Computed values

DFT-r2SCAN run on HfSi4C4Sn (space group No. 8), under biaxial strain of -3% in the (001) plane finished: distance from silicon to the furthest atom in its first coordination sphere = 1.927 Å, lattice strain Δd/d0 of the (001) planes = 1.741 %
MACE-MPA-0 (machine-learned potential) run on Nb2MoRu (space group No. 123) finished: bulk elastic modulus = 256 GPa
WC run on MnPt2Ni3 (space group No. 47), pressurized to 4 GPa finished: net magnetic moment μ = 0.96 μ_B/atom
DFT (LDA) run on MgCuInTe3 (space group No. 8) finished: volume = 29.7 Å^3/atom
DFT (LDA) run on YCo3Ni2 (space group No. 191), FM configuration finished: net magnetic moment μ = 0.77 μ_B/atom
MACE-MPA-0 (machine-learned potential) run on RuNiPtAl (space group No. 216) finished: volume = 13.7 Å^3/atom
EV93 run on CO2 phase III, pressurized to 1 GPa finished: hole effective mass mh* harmonically averaged over directions = 2.960 mₑ
DFT (LDA) run on PoBiBr (space group No. 156), +1% strain applied along the [11-20] axis finished: calculated band gap = 0.63 eV
DFT-PBEsol run on Ag2MnSiSSe3 (space group Cm) (remark: doubtful) finished: hole effective mass mh* harmonically averaged over directions = 0.802 mₑ
SCAN+rVV10 run on C14H12F12I2N2 (space group No. 2), pressurized to 6 GPa (remark: doubtful) finished: hole effective mass mh* harmonically averaged over directions = 2.997 mₑ
DFT-r2SCAN run on Li2C2N2SeS (space group P1), P1 order with 56% unlike pairs finished: energy relative to the Pm ordering = -0.292 meV/atom
GFN1-xTB (tight binding) run on Sn9Si2C (space group No. 156) finished: volume = 27.9 Å^3/atom
DFT-PBEsol run on HfNbMnFe (space group No. 216) finished: volume = 14.4 Å^3/atom
HISS run on Co3Ga (space group Cmcm), spins ferromagnetic finished: density of electronic states g(E) within roughly 0.2 eV on either side of the Fermi level = 0.202 states/eV per atom, degree of spin polarisation around EF = 22.66 %, maximum local spin moment = 1.634 Bohr magnetons
DFT (LDA) run on SrW2Se6 (space group No. 12) (remark: doubtful: it includes the strain energy of another functional's geometry) finished: E_form = -0.57 eV per atom
DFT-PBEsol run on VRh7 (space group No. 187), using the VCo7 cell parameters finished: elastic constant C33 = 1414 GPa, elastic constant C44 = 227.9 GPa, Voigt-Reuss-Hill Poisson ratio ν_VRH = 0.342, isotropic aggregate VP = 8.989 km s⁻¹, transverse wave speed cT in a polycrystalline solid = 4.411 km s⁻¹, elastic-constant Debye temperature TD = 674.4 K
SevenNet-0 (machine-learned potential) run on SrCa3Co2Ag2N2 (space group No. 69) finished: G_Hill = 27.46 GPa, Hill Young's modulus EH = 72.26 GPa, Voigt-Reuss-Hill Poisson ratio ν_VRH = 0.316, isotropic aggregate VP = 4.593 km s⁻¹, transverse wave speed cT in a polycrystalline solid = 2.384 km s⁻¹, elastic-constant Debye temperature TD = 294.8 K
DFT-r2SCAN run on Au3Ni4 (space group C2/m) finished: net magnetic moment μ = 0.37 μ_B/atom
DFT-r2SCAN run on Ru4Zn3Sn (space group I4/mmm) finished: volume = 14.2 Å^3/atom
HSE06+D3 run on BiOF (space group No. 166), strained +1.5% in shear between [1-100] and [0001] finished: calculated minimum direct energy gap = 4.484 eV, strain energy per atom = 0.461 meV/atom, shear stress component = 0.491 GPa; vs experiment: unstrained BiOF (P4/nmm): band gap = 3.4 eV
DFT-r2SCAN run on V2Al (space group Cmcm) finished: volume = 13.8 Å^3/atom
PET-OMAD-S (machine-learned potential) run on MgHg2S3 (space group No. 8), Cm ordered phase finished: bulk elastic modulus = 57 GPa
DFT-PBEsol run on CdSn4Se5 (space group I4/m), -1.5% biaxial strain in the (001) plane finished: a = 9.155 Å, c = 5.936 Å, density = 6.555 g cm⁻³, average nearest-neighbour interatomic distance = 2.834 Å, minimum distance from Sn to its nearest neighbors = 2.879 Å, distance from tin to the furthest atom in its first coordination sphere = 3.016 Å
DFT-PBEsol run on InAl5P6 (space group C222), -2.25% biaxial strain in the (001) plane, other dimensions held finished: hole effective mass mh* harmonically averaged over directions = 0.346 mₑ, strain energy per atom = 13.15 meV/atom, mean in-plane stress σ∥ (positive = tensile) = -4.591 GPa